Computed values

Al5N2P3 in Imm2, orthorhombic
functional: SCAN+rVV10
ΔEf: -0.9 eV per atom

Sr2Zn2Al in Immm, orthorhombic
functional: GGA-PBEsol
ΔEf: -0.2 eV per atom

CdAl2 in Fm-3m
functional: HSE
ΔEf: 0.3 eV per atom

Al2In2AsBi3 in Pmm2, orthorhombic
functional: N12
ΔEf: 0.1 eV per atom

PtNi7 in Fm-3m
functional: GGA-PBEsol
ΔEf: 0.0 eV per atom

Ti3HfC3N in Amm2, orthorhombic
functional: SevenNet-l3i5 (machine-learned potential)
ΔEf: -1.1 eV per atom

LuNbO4 in F-43m
functional: BEEF-vdW
ΔEf: -3.0 eV per atom

KNaCu2Br4 in I222
functional: GGA-PBEsol
ΔEf: -1.0 eV per atom

BaCdH2O2F2 in Pm, monoclinic
functional: PBEsol+D3(BJ)
remark: doubtful: it includes the strain energy of another functional's geometry
ΔEf: -2.0 eV per atom

PtTiGeSi in Pmn21
functional: vdW-DF-C09
remark: doubtful: it includes the strain energy of another functional's geometry
ΔEf: -0.6 eV per atom

TiRuFeGe in F-43m, cubic
functional: GGA-PBEsol
ΔEf: -0.6 eV per atom

Cd3HgS2Se2 in R3m
functional: HSE
ΔEf: -0.6 eV per atom

KAg2BiCl6 in R-3, rhombohedral
functional: PET-MAD-S 1.6 (machine-learned potential)
ΔEf: -1.2 eV per atom

Ca3AsClBr2 in P4/mmm
functional: MS2
ΔEf: -2.0 eV per atom

In4PSb3 in Amm2
functional: GGA-PBEsol
ΔEf: -0.1 eV per atom

Sn2TaSe4Te2 in P3m1, trigonal
functional: RPA@r2SCAN
ΔEf: -0.4 eV per atom

CdV4GaC2 in P-6m2, hexagonal
functional: HSE
ΔEf: -0.5 eV per atom

Hf3NbN4 in I4/mmm, tetragonal
functional: GGA-PBEsol
ΔEf: -1.7 eV per atom

CrMoNi8 in P4/m, tetragonal
functional: WC
remark: doubtful: it includes the strain energy of another functional's geometry
ΔEf: -0.1 eV per atom

TiSnS2Te2 in P3m1, trigonal
functional: rVV10
ΔEf: -0.6 eV per atom

LuCo2B2 in Fddd, orthorhombic
functional: WC
remark: doubtful: it includes the strain energy of another functional's geometry
ΔEf: -0.5 eV per atom

GaAl2B2As5 in R3m, rhombohedral
functional: GGA-PBEsol
ΔEf: -0.1 eV per atom

PtCoSi in P4/nmm, tetragonal
functional: vdW-DF-cx
remark: doubtful: it includes the strain energy of another functional's geometry
ΔEf: -0.6 eV per atom

RhNiCuSn in F-43m, cubic
functional: GGA-PBEsol
ΔEf: -0.2 eV per atom

TaRuPtPd in Pmmm, orthorhombic
functional: DFT-LDA
remark: doubtful: it includes the strain energy of another functional's geometry
ΔEf: -0.5 eV per atom

ZrCuSn in P6_3/mmc, hexagonal
functional: DFT-LDA
remark: doubtful: it includes the strain energy of another functional's geometry
ΔEf: -0.4 eV per atom

ZnPbSnSe3 in P3m1, trigonal
functional: GGA-PBEsol
ΔEf: -0.4 eV per atom

In3Ga2N4As in R3m, rhombohedral
functional: PET-OMAD-S (machine-learned potential)
ΔEf: -0.1 eV per atom

AuAg3In2 in Pm, monoclinic
functional: DFT-LDA
ΔEf: -0.1 eV per atom

FeIr2Rh in I-4m2, tetragonal
functional: DFT-LDA
remark: doubtful
ΔEf: 0.0 eV per atom

Ga3AlBSb5 in R3m, rhombohedral
functional: PET-MAD-S 1.6 (machine-learned potential)
ΔEf: 0.0 eV per atom

Zn5S4Te in I-4m2, tetragonal
functional: GGA-PBEsol
ΔEf: -0.7 eV per atom